We ran HSE06 on the (10-11) surface plane of Pt-Cu-In compound Pt₂CuIn₄ in R-3m, #166 (3.7 Å film) and found that its computed energy gap is 0.00 eV. We ran GGA-PBEsol on the (10-10) surface plane of Fe-Co compound Fe₄Co in P-3m1, #164 (8.4 Å film) (remark: doubtful) and found that its computed energy gap is 0.00 eV. When a nanosheet of scandium tantalum sulfide (ScTaS₄) in P2/m, #10 (2 layers) is calculated with sX-LDA, the computed energy gap is 0.35 eV. When a (001) film of CuBiO3 (about 13 Å thick (on the ordered crystal's own axes), with Sb for the outermost Bi) is calculated with GGA-PBEsol, the computed energy gap is 0.38 eV. When the (110) surface of chalcopyrite CuGaTe2 in I-42d (6.4 Å film) is calculated with LDA, the computed energy gap is 0.34 eV. When CuGaTe2 (I-42d) is measured, the band gap is 1.24 eV (300 K, p-type). When hafnium titanium chromium nitride (Hf₂Ti₂CrN₄) in Cm, #8 is calculated with r²SCAN, the computed energy gap is 0.00 eV. We ran HSE06 on the (11-20) surface of TlMnAsI6 in P312 (14.6 Å film) and found that its computed energy gap is 2.47 eV. When the (100) surface of SrV3O8 in C2/m (4.3 Å film) is calculated with r2SCAN+rVV10, the computed energy gap is 0.42 eV. When a (101) thin film of Y-Rh-Sn compound Y₃Rh₂Sn (about 10 Å thick (on the ordered crystal's own axes)) is calculated with HSEsol, the computed energy gap is 0.00 eV. When the (100) surface plane of barium ruthenium oxide (BaRu₂O₆) in Pbam, #55 (9.0 Å film) is calculated with HSE06, the computed energy gap is 0.00 eV. We ran HSE12 on the (100) surface plane of lutetium iron germanide (LuFe₄Ge₂) in P4₂/mnm, #136 (3.5 Å film) and found that its computed energy gap is 0.00 eV. We ran HSE06 on ordered Ba₀.₂₅Sr₀.₇₅PtTe in C2/m, #12 and found that its computed energy gap is 0.00 eV. When a nanosheet of ZnSbI in Cmcm, #63 (1 layer) is calculated with HSE06+D3, the computed energy gap is 1.43 eV. When the Ta-W-Mo compound TaW₂Mo₄ in I4mm, #107 is calculated with HSE06, the computed energy gap is 0.00 eV. We ran r2SCAN-L on Sc5Ag4Al in P4/mmm and found that its computed energy gap is 0.00 eV. We ran HSE12 on ordered Mg₀.₂₅Cd₀.₇₅S₀.₂₅Se₀.₇₅ in P1, #1 and found that its computed energy gap is 2.35 eV. We ran GGA-PBEsol on a (110) thin film of magnesium scandium manganese sulfide (Mg₂Sc₂MnS₆) (about 10 Å thick (on the ordered crystal's own axes), with Se for the outermost S) and found that its computed energy gap is 0.62 eV. When a (100) film of Sc2Se (about 7 Å thick) is calculated with LDA, the computed energy gap is 0.00 eV. When the (11-20) surface plane of Mn-Fe compound MnFe in P-6m2, #187 (6.1 Å film) is calculated with PBEsol+DMFT, the computed energy gap is 0.00 eV. When the (10-10) surface plane of HgPo (mercury polonide) in P3₁21, #152 (13.3 Å film) is calculated with HSE06, the computed energy gap is 0.58 eV. When the Ni-Pd-In-Sn compound Ni₄Pd₂InSn in Amm2, #38 is calculated with r²SCAN, the computed energy gap is 0.00 eV. When the (001) surface plane of tantalum iridium silicide (TaIrSi) in Pnma, #62 (7.3 Å film) is calculated with HSE06, the computed energy gap is 0.00 eV. When ordered HfZr₀.₅Ti₀.₅N in Amm2, #38 is calculated with PBEsol+DMFT, the computed energy gap is 0.00 eV. We ran MS0 on magnesium ruthenium oxide (MgRuO₄) in P2₁/c, #14 and found that its computed energy gap is 0.00 eV. We ran r2SCAN+rVV10 on the (110) surface of Pt4NiAu in P4/mmm (7.8 Å film) and found that its computed energy gap is 0.00 eV. We ran HSE06 on the HfNbCSn (11-20) surface in P6₃mc, #186 (8.1 Å film) and found that its computed energy gap is 0.00 eV. When the (110) surface plane of Sc-V-Ru compound ScV₄Ru₅ in P4/mmm, #123 (6.4 Å film) is calculated with HISS, the computed energy gap is 0.00 eV. When RuPt5 in P4/mmm is calculated with r2SCAN+SOC, the computed energy gap is 0.00 eV. When the (010) surface of V2Mo13 in P-1 (12.7 Å film) is calculated with BLYP, the computed energy gap is 0.00 eV. We ran HSE06 on the (11-20) surface of Y2RhZn6 in P-3m1 (8.4 Å film) and found that its computed energy gap is 0.00 eV. We ran HSE06 on Ag2SiTe3 in Imm2 and found that its computed energy gap is 0.00 eV. When LaAu4AgGa2 in R-3m is calculated with HSEsol, the computed energy gap is 0.00 eV.